Simulation summary

Si-I, Cᵢ-Hᵢ associate, charge 0, spin 1/2, about C1 symmetry, nucleus: Si with 4 Si at 2.36 to 2.43 Å, 5.69 Å from the atom with the most spin
functional: DD-PBE0 on HSE06 geometries
remark: the isotropic part lacks core polarization
isotropic ²⁹Si hyperfine parameter A_iso: -68.2 MHz
anisotropic part b of the silicon-29 hyperfine interaction (where A∥ = a + 2b): -4.56 MHz